Computed values

- Co3Ni2Si10 (space group P-1), Cu substituting for Ni, 1 in 4: DFT (PBE) ΔE_sub 1.58 eV
- GeSi5 (space group C2/m), antimony at the silicon position (site 2 of 5), 1 in 30: DFT (PBE) (remark: doubtful: it includes the strain energy of another functional's geometry) ΔE_sub 0.88 eV
- NbRu5Ti4 (space group P4/m), tantalum at the titanium position, 1 in 12: DFT (PBE) (remark: doubtful: it includes the strain energy of another functional's geometry) ΔE_sub 0.83 eV
- KNaI2 (space group R-3m), Cl substituting for I, 1 in 14: DFT (PBEsol) ΔE_sub -0.59 eV
- Sc2AlN3 (space group P-3m1), C substituting for N (next to 3 Al and 3 Sc), 1 in 12: DFT (PBEsol) ΔE_sub 4.16 eV
- WMo2 (space group C2/m), Mn substituting for Mo (next to 4 Mo and 4 W), 1 in 24: DFT (r2SCAN) (remark: doubtful: it includes the strain energy of another functional's geometry) ΔE_sub 0.55 eV
- GePtZr (space group F-43m), tantalum at the zirconium position, 1 in 8: PET-OMat-S (machine-learned potential) ΔE_sub 1.66 eV
- cubic OSZr, antimony at the sulfur position, 1 in 8: DFT (LDA) (remark: doubtful: it includes the strain energy of another functional's geometry) ΔE_sub 4.27 eV
- InP (space group I-4m2), zinc at the indium position, under +2% of biaxial strain in the (001) plane, 1 in 16: MACE-MPA-0+D3(BJ) (machine-learned potential) ΔE_sub 0.02 eV
- LiPd2Tl (space group I4/mmm), cadmium at the thallium position, 1 in 8: LAK (remark: doubtful: it includes the strain energy of another functional's geometry) ΔE_sub -0.65 eV
- Cs3Rb3Cl3IBr2 (space group Cmm2), Se substituting for Br, 1 in 6: PET-OMat-S (machine-learned potential) ΔE_sub 2.57 eV
- BiLi2Mg (space group P4/mmm), indium at the bismuth position, 1 in 8: PET-OMat-S (machine-learned potential) ΔE_sub 0.57 eV
- HInO2 (space group Pmn21), phosphorus at the oxygen position (4-fold site), 1 in 16: SevenNet-l3i5 (machine-learned potential) ΔE_sub 4.77 eV
- Nb2Cr2CN (space group P4mm), Mn substituting for Cr (next to 1 N), 1 in 8: DFT (LDA) (remark: doubtful) ΔE_sub 0.08 eV
- tetragonal O3W (space group P4/nmm), niobium at the tungsten position, under -1% of biaxial strain in the (001) plane, 1 in 8: DFT (PBEsol) ΔE_sub 0.18 eV
- CdH6Si (space group R-3), gallium at the silicon position, 1 in 4: PET-OMat-S (machine-learned potential) ΔE_sub 1.07 eV
- Al3AsGaPSb2 (space group Pm), germanium at the antimony position (next to 4 Al), 1 in 8: DFT (LDA) (remark: doubtful: it includes the strain energy of another functional's geometry) ΔE_sub 0.76 eV
- HfSSe, chlorine at the selenium position (site 1 of 3) in a sheet, 1 in 9: PET-OMAD-S (machine-learned potential) ΔE_sub -0.78 eV
- half-Heusler BiCuMg, tin at the bismuth position, 1 in 8: DFT (PBEsol) (remark: doubtful) ΔE_sub -0.26 eV
- Ge3N8Si3 (space group Pm), oxygen at the nitrogen position (site 3 of 8), 1 in 16: DFT (PBE) (remark: doubtful: it includes the strain energy of another functional's geometry) ΔE_sub 0.30 eV
- HfTiS2Se2, P substituting for S in a sheet, 1 in 12: DFT (PBEsol) ΔE_sub 2.28 eV
- PdSeTe (space group P3m1), carbon at the selenium position, 1 in 9: optB88-vdW ΔE_sub 4.47 eV
- MoS2Se2Ti (space group P-6m2), bromine at the sulfur position, 1 in 8: DFT (r2SCAN) (remark: doubtful: it includes the strain energy of another functional's geometry) ΔE_sub -0.45 eV
- In4S8Sn (space group R3m), phosphorus at the sulfur position (next to 2 In and 1 Sn), 1 in 16: DFT (LDA) (remark: doubtful: it includes the strain energy of another functional's geometry) ΔE_sub 2.37 eV